DFT results

AM05 predicts that Li14Mn2O9 (P-3, #147) (+2% biaxial strain in the (0001) plane) has a maximum site-projected spin moment of 4.136 μB.
PBEsol predicts that Ag2Cu7 (Immm, #71) has a minimum optical phonon frequency ω_min at the Γ point (imaginary modes negative) of 58.72 cm^-1.